Calculated properties

The initial uptake of bis(ethylcyclopentadienyl)ruthenium after the inhibitor aniline (100 Pa; a layer with a one-molecule gap in each cell wherever it stays) on pristine TiN(100) compared to amorphous Si3N4 bearing NH2 (4.3 nm⁻²) and NH (4.3 nm⁻²) (precursor pressure of 10 Pa) was studied in transition-state theory on r2SCAN+rVV10 (no better than guessing on published processes) (remark: this method missed its lab check on sticking probabilities; first steps on ideal surfaces, not a film's selectivity; one patch of a glass that a learned potential made; the slab has a lower form; this approach missed its lab check on selectivity; uptake on Si3N4 is rough; uptake on TiN(100) may be too low), where its log₁₀ of the uptake selectivity ratio, TiN(100) over Si3N4, at 150 °C equals -30.0, its log₁₀ of the uptake selectivity ratio, TiN(100) over Si3N4, at 250 °C equals -24.1 and its log₁₀ of the uptake selectivity ratio, TiN(100) over Si3N4, at 350 °C equals -20.2.